First-principles data

GaSb (F-43m) with Hg on 3.12% of the Ga sites (5.5×10²⁰ cm⁻³), periodic array of neutral dopants, at the undoped r2SCAN+rVV10 lattice, no spin-orbit coupling / r2SCAN meta-GGA (remark: not checked against measurements) / dopant scattering potential for holes (rms matrix element times cell volume, between states 0.52 Å⁻¹ apart and 0.30 eV from the band edge): 99 eV Å³
heavily thallium-doped Si3Ge (P-4m2) with 4.17% silicon-site substitution (1.5×10²¹ cm⁻³), ordered alloy, charge-neutral dopants repeated periodically, Si_2Ge_2-coordinated site, cell at the pristine-host r2SCAN lattice, site symmetry mm2 (C2v), spin-orbit omitted / LAK on r²SCAN geometries (remark: not checked against measurements; another form is close in energy, and other methods may prefer it) / dopant scattering potential for holes (rms matrix element times cell volume, between states 0.81 Å⁻¹ apart and 0.34 eV from the band edge): 200 eV Å³
7.6×10²⁰ cm⁻³ B-doped SiC (polytype 3C, F-43m, Si-site dopant fraction 1.56%), regularly spaced neutral dopants, constrained to the pristine r2SCAN cell, no SO coupling / HSE06 on r²SCAN geometries (remark: not checked against measurements) / dopant scattering potential for holes (rms matrix element times cell volume, between states 0.62 Å⁻¹ apart and 0.14 eV from the band edge): 22 eV Å³
7.6×10²⁰ cm⁻³ Mg-doped SiC (polytype 3C, F-43m, C-site dopant fraction 1.56%), without spin-orbit coupling, r2SCAN cell size and shape kept as before doping, periodically spaced neutral dopants, local point group 3m / r2SCAN meta-GGA (remark: not checked against measurements; another form is close in energy, and other methods may prefer it) / dopant scattering potential for holes (rms matrix element times cell volume, between states 0.62 Å⁻¹ apart and 0.14 eV from the band edge): 16 eV Å³
GaP (F-43m) with Mg replacing 3.12% of the Ga atoms (7.7×10²⁰ cm⁻³), regularly spaced neutral dopants, constrained to the pristine r2SCAN cell, no SO coupling / HSE06 on r²SCAN geometries (remark: not checked against measurements) / dopant scattering potential for holes (rms matrix element times cell volume, between states 0.58 Å⁻¹ apart and 0.27 eV from the band edge): 46 eV Å³
AlSb (F-43m) with Cd on 3.12% of the Al sites (5.4×10²⁰ cm⁻³), periodic array of neutral dopants, at the undoped r2SCAN+rVV10 lattice, no spin-orbit coupling / LAK on r²SCAN geometries (remark: not checked against measurements) / dopant scattering potential for holes (rms matrix element times cell volume, between states 0.51 Å⁻¹ apart and 0.21 eV from the band edge): 110 eV Å³
crystalline BP (F-43m) containing 3.12 Si_P impurities per hundred P sites (1.3×10²¹ cm⁻³), regularly spaced neutral dopants, constrained to the pristine r2SCAN cell, no SO coupling / LAK on r²SCAN geometries (remark: not checked against measurements) / dopant scattering potential for holes (rms matrix element times cell volume, between states 0.69 Å⁻¹ apart and 0.43 eV from the band edge): 63 eV Å³
InSb (F-43m) with Mg replacing 6.25% of the In atoms (9.0×10²⁰ cm⁻³), regular array of uncharged dopant atoms, r2SCAN+rVV10-optimized cell of the undoped host, spin-orbit effects omitted / HSE06 on r²SCAN geometries (remark: not checked against measurements) / dopant scattering potential for holes (rms matrix element times cell volume, between states 0.68 Å⁻¹ apart and 0.27 eV from the band edge): 29 eV Å³